Computed values

Calculations on a neutral vacancy on the As sublattice (site 2 of 3) in ordered GaP$_{0.375}$As$_{0.625}$ in P2 (32-site supercell) with r2SCAN meta-GGA yield an average outward relaxation of the first-neighbor shell around the defect of -0.216 Å and a maximum host-atom displacement of 0.733 Å. Calculations on a neutral vacancy on the Ir sublattice (next to 2 Ga and 10 Ir) in Ir$_{2}$Ga intermetallic in P2/m (24-site supercell) with r2SCAN meta-GGA yield an average outward relaxation of the first-neighbor shell around the defect of -0.024 Å and a maximum host-atom displacement of 0.157 Å. With r2SCAN meta-GGA, we obtain for a neutral Hg antisite on the Rh site in RhHg$_{2}$ intermetallic in P4/mmm (24-site supercell) an average outward relaxation of the first-neighbor shell around the defect of 0.058 Å and a maximum host-atom displacement of 0.083 Å. Calculations on a neutral In vacancy (site 1 of 5) in In5N2As2Sb in Cm (30-atom cell) with DFT (PBEsol) (remark: doubtful: the result may have an error that comes from the set-up or the analysis) yield an average outward relaxation of the first-neighbor shell around the defect of 0.459 Å. With HSE06 hybrid DFT, we obtain for a neutral Ge antisite on the P site in Fr$_{2}$GeP$_{2}$ in Ibam (30-site supercell) an average outward relaxation of the first-neighbor shell around the defect of 0.010 Å and a maximum host-atom displacement of 0.122 Å. With DFT (PBEsol), we obtain for a neutral vacancy on the Ni sublattice (site 1 of 2) in CoNi$_{2}$Cu intermetallic in I$\bar{4}$m2 (36-site supercell) an average outward relaxation of the first-neighbor shell around the defect of -0.024 Å and a maximum host-atom displacement of 0.040 Å. Calculations on a neutral Si-on-Ge antisite (4-fold site) in Sn2Ge3SiN8 in Imm2 (28-atom cell) with r2SCAN meta-GGA yield an average outward relaxation of the first-neighbor shell around the defect of -0.083 Å and a maximum host-atom displacement of 0.084 Å. Calculations on a neutral Au antisite on the Pd site (site 3 of 3) in Pd$_{2}$Au$_{3}$Cu intermetallic in C2/m (36-site supercell) with r2SCAN meta-GGA yield an average outward relaxation of the first-neighbor shell around the defect of 0.018 Å and a maximum host-atom displacement of 0.038 Å. Calculations on a neutral missing W atom (Va(W)) in WVS3Se in #44 (periodic cell with 24 atoms) with r2SCAN+D3(BJ) yield an average outward relaxation of the first-neighbor shell around the defect of 0.019 Å and a maximum host-atom displacement of 0.487 Å. With r2SCAN meta-GGA, we obtain for a neutral Na vacancy (site 1 of 2) in Na3MoCl6 in P-31c (40-atom cell) an average outward relaxation of the first-neighbor shell around the defect of -0.002 Å and a maximum host-atom displacement of 0.093 Å. Calculations on a neutral Se vacancy (site 1 of 4) in HfZr2TaSe8 in C2/m (24-atom cell) with r2SCAN+D3(BJ) yield an average outward relaxation of the first-neighbor shell around the defect of 0.352 Å and a maximum host-atom displacement of 0.512 Å. With r2SCAN meta-GGA, we obtain for a neutral vacancy on the Ti sublattice (next to 2 Bi and 10 Ti) in Ti$_{7}$Bi intermetallic in I4/mmm (32-site supercell) an average outward relaxation of the first-neighbor shell around the defect of 0.018 Å and a maximum host-atom displacement of 0.158 Å. Calculations on a neutral vacancy on the Ta sublattice (site 3 of 3) in Ta$_{5}$Mo$_{3}$ intermetallic in P4/mmm (32-site supercell) with r2SCAN meta-GGA (remark: doubtful: the result may have an error that comes from the set-up or the analysis) yield an average outward relaxation of the first-neighbor shell around the defect of -0.019 Å. With r2SCAN meta-GGA, we obtain for a neutral vacancy on the Co sublattice (next to 10 Co and 2 Ni) in Co$_{8}$Ni intermetallic in I4/mmm (27-site supercell) an average outward relaxation of the first-neighbor shell around the defect of -0.014 Å and a maximum host-atom displacement of 0.024 Å. Calculations on a neutral Sc vacancy (site 1 of 4) in Sc5Al3N8 in P4mm (32-atom cell) with r2SCAN meta-GGA yield an average outward relaxation of the first-neighbor shell around the defect of 0.106 Å and a maximum host-atom displacement of 0.182 Å. Calculations on a neutral vacancy on the Te sublattice (next to 3 Cd and 3 Pb) in Pb$_{2}$CdSeTe$_{2}$ in P3m1 (24-site supercell) with r2SCAN meta-GGA yield an average outward relaxation of the first-neighbor shell around the defect of -0.029 Å and a maximum host-atom displacement of 0.368 Å.